First-principles data

amorphous gallium-zinc oxide (5:1 Ga:Zn), Ga atom (bonded to 4 O; to 5 O without the defect; 2.47 Å from the defect) at interstitial H (charge +1; as a hydroxyl; nearest metals Ga at 2.3 Å, Ga at 2.4 Å, Ga at 2.5 Å, Ga at 2.6 Å and Ga at 3.4 Å) | r²SCAN (remark: not checked against measurements; a learned potential made the glass; includes a lasting rearrangement of the glass; without the cell's charged background, about 0.2 eV higher per unit of positive charge; with the core hole its sign may differ) | initial-state Ga 1s binding-energy shift (relative to its element's mean in the defect-free film): 0.00 eV | initial-state Ga 1s binding-energy shift (relative to the same atom without the defect): 0.15 eV
a-In–Ga–Zn–O with cation ratio In:Ga:Zn = 1:4:1, Ga atom (bonded to 4 O; 3.65 Å from the defect) at interstitial H (charge +1; as a hydroxyl; nearest metals Ga at 2.4 Å, Ga at 2.4 Å, Ga at 2.7 Å, In at 3.1 Å and Ga at 3.1 Å) | r²SCAN (remark: not checked against measurements; a learned potential made the glass; without the cell's charged background, about 0.2 eV higher per unit of positive charge; with the core hole its sign may differ) | initial-state Ga 1s binding-energy shift (relative to its element's mean in the defect-free film): 0.05 eV | initial-state Ga 1s binding-energy shift (relative to the same atom without the defect): 0.16 eV